## CuGaTe2, (110) film, about 8 Å thick, with S for the outermost Te
SCAN results
E_vac − E_CBM: 4.0 eV

## orthorhombic UAu2Al2 (Cmme)
TM results
remark: not the ground state
electronic DOS in a window of about ±0.2 eV centered on the Fermi energy: 1.133 states/eV per atom
spin polarization ratio near the Fermi energy: 51.70 %
maximum atom-resolved spin moment: 2.398 μB

## CuAl2-type Cr2B (101), d_slab = 8.1 Å
MVS results
electronic DOS in a window of about ±0.2 eV centered on the Fermi energy: 0.948 states/eV per atom

## La2Cu4Ga3Sn (P-4m2), neutral Cu-on-Ga antisite (4-fold site), 30-atom cell
r2SCAN results
electronic DOS in a window of about ±0.4 eV centered on the Fermi energy: 0.516 states/eV per atom

## rhombohedral Rb4PbBr6 (R-3c), neutral vacant Br site, periodic cell with 44 atoms
DD-RSH-CAM results
calculated HOMO-LUMO gap: 2.972 eV
total spin magnetic moment of the cell: 1 μB
maximum atom-resolved spin moment: 0.309 μB

## D022 VAl3 (I4/mmm), Ca substituting for V, 1 in 9
vdW-DF2 results
electronic DOS in a window of about ±0.4 eV centered on the Fermi energy: 0.362 states/eV per atom

## monoclinic Hf4NbC2N3 (C2/m), neutral vacant N site (next to 6 Hf), pure-element reservoirs, 30-atom supercell
PBEsol results
remark: doubtful: two programs disagree under PBEsol
formation enthalpy: 3.4 eV

## orthorhombic YSc2N3 (100) (Cmcm), d_slab = 5.7 Å
HSE06 results
surface energy per unit area: 1.6 J m-2

## orthorhombic Zr2TiV6Mn3 (Immm)
r2SCAN results
average bond length from Zr to its 14 closest atoms: 2.844 Å

## monoclinic Cd2Hg8S5Se5 (Cm), Sb-on-Se substitution (site 2 of 5), dopant: Sb, 10%
r2SCAN results
calculated HOMO-LUMO gap: 0.000 eV

## CaNiRuGe2 (I-4m2), (100) surface, 8.0 Å film
PBEsol results
work function Φ: 4.2 eV

## orthorhombic Pd5Al3 (Pbam), Sn-on-Pd substitution (next to 6 Al and 7 Pd), site fraction 1/20
PBEsol results
substitution energy: 2.1 eV

## FeCo4Ni3 (Pm)
PBEsol+DMFT results
highest long-lived on-site d-electron moment in the paramagnetic (PM) phase: 2.053 μB
largest instantaneous d-shell moment m_inst: 2.496 μB

## orthorhombic TiTa5W6 (001) (Immm), d_slab = 13.6 Å
r²SCAN+SOC results
work function Φ: 4.9 eV

## monoclinic Sr3Mg2Al4 (010) (C2/m), d_slab = 7.2 Å
HSE06 results
electronic DOS in a window of about ±0.2 eV centered on the Fermi energy: 0.491 states/eV per atom

## monoclinic Ag5Cu2 (C2/m)
PET-OMAD-S (machine-learned potential) results
remark: without LO-TO splitting
maximum zone-center phonon frequency (no LO-TO splitting): 217 cm^-1

## tetragonal CaFe2Si2 (101) (I4/mmm), d_slab = 10.8 Å
MACE-MPA-0 (machine-learned potential) results
surface energy per unit area: 1.6 J m-2

## Ti5Ru3, (110) slab, thickness ≈ 9 Å, Ni substituted for the outermost Ru
SOGGA results
calculated electronic band gap: 0.0 eV

## monoclinic Bi4As4Se8Te3S (Pm)
MACE-MPA-0+D3(BJ) (machine-learned potential) results
shear modulus (VRH average): 14.67 GPa
E_Hill: 38.35 GPa
highest phonon frequency at q = 0 for the cell used in the calculation: 246.7 cm^-1
BiAsSe2Te–BiAsSe2S mixing energy (R-3m endmembers as reference): 6.056 meV/atom
Poisson's ratio from the Hill-averaged bulk and shear moduli: 0.307

## tetragonal FePd8 (I4/mmm)
PBEsol results
net magnetization: 0.6 μB/atom

## monoclinic Sr3Au2Sn2 (001) (C2/m), d_slab = 15.1 Å
optB88-vdW results
work function Φ: 3.3 eV

## U2FeS5 (C2/c)
PBEsol results
lattice parameter a: 14.19 Å
unit cell dimension b: 5.691 Å
c-axis length: 6.894 Å

## cubic Rb2NaRuF6 (Fm-3m), neutral vacant F site, periodic cell with 30 atoms
PBEsol results
remark: doubtful
maximum atom-resolved spin moment: 1.349 μB

## monoclinic Sb16Te5Se (P2/m)
HSE06 results
calculated electronic band gap: 0.0 eV